{"formula": "5-coordinated surface site of GaF₃ (01-12)", "case": "ligand transfer F* + SiCl2(CH3)2 → Cl* + SiFCl(CH3)2, which hands Cl to a top Ga atom (originally bonded to 5 F), 2.01 nm² cell", "xc": "r²SCAN+rVV10", "remark": "not checked against measurements", "E_ads of the reactant prior to reaction (more negative = stronger binding) [eV]": -1.12, "ΔE from separated reactants to adsorbed products, prior to desorption [eV]": -1.66}
{"formula": "silicon-doped ZrO₂, monoclinic P21/c polymorph, 6.25% cation-site doping", "case": "clamped to the polar phase's (111) plane at +2% biaxial strain, in its own lowest orientation, one quasi-random Zr30Si2O64 cell", "xc": "PBEsol", "remark": "not checked against measurements", "mean static dielectric constant at fixed strain": 21.5, "out-of-plane static dielectric constant (constant strain, long axis ~55° and twofold axis ~55° from the film normal, normal inside the obtuse angle)": 21.9, "direction-averaged optical permittivity": 5.36, "minimum principal static dielectric constant (clamped, constant strain)": 17.7, "middle principal static relative permittivity at fixed strain": 22.9, "greatest principal value of the static relative permittivity tensor at zero strain change": 24.0}
{"formula": "Zn_Mo in Mo(110) (site depth 2.1 Å)", "xc": "rev-vdW-DF2", "height of Zn relative to the top atomic plane of the clean surface [angstrom]": -2.15, "deviation of the zinc atom from the regular lattice position [angstrom]": 0.02, "minimum Zn–Mo interatomic distance [angstrom]": 2.75, "AIM atomic charge q_Zn [e]": -0.10, "maximum atomic displacement d_max in the host [angstrom]": 0.11}
{"formula": "gas-phase dissociative electron attachment e⁻ + GaMePh → GaPh⁻ + CH3", "xc": "PBE0-D3(BJ)//ωB97X-D3(BJ)", "remark": "not checked against measurements", "thermochemical onset at 0 K [eV]": 1.13}
{"formula": "amorphous In-Ga-Zn oxide (In:Ga:Zn = 2:1:1)", "case": "O atom (bonded to 4 In at 2.16 to 2.22 Å), defect-free, quenched sample 3", "xc": "r²SCAN with semicore states", "remark": "such values missed their lab check; a learned potential made the glass", "¹⁷O quadrupole coupling constant (C_Q) [MHz]": -1.20}
{"formula": "near-interface N dangling bond with three Ga back bonds for SiO₂ on polar-oriented Al₀.₂₅Ga₀.₇₅N", "case": "1.0 Å into the Al0.25Ga0.75N from interface 2, the N face, (000-1), of Al0.25Ga0.75N against SiO2, total charge 0, reaction: N• + H2 → N-H + H", "xc": "RPBE", "remark": "one path at one site in one model; not checked against measurements", "energy barrier from the initial state to the transition state [eV]": 0.28, "energy of the transition state relative to the final state [eV]": 0.69, "reaction energy, ΔE [eV]": -0.41}
{"formula": "the gas-phase reaction NbF5 + SiH4 → NbHF4 + SiH3F", "xc": "PBE0-D3(BJ)", "transition-state imaginary wavenumber (magnitude) [cm-1]": 280, "breaking Si-H bond length in the transition state [angstrom]": 1.692, "breaking Nb-F bond length in the transition state [angstrom]": 2.098, "TS Nb-H bond distance (bond being made) [angstrom]": 1.885, "TS F-Si bond distance (bond being made) [angstrom]": 1.852}
{"formula": "the gas-phase dissociation Si(SiMe3)Cl3⁺ → Si(SiMe3)Cl2⁺ + Cl", "xc": "ωB97M-V//ωB97X-D3(BJ)", "remark": "not checked against measurements", "dissociation energy (T = 0 K) [eV]": 2.41}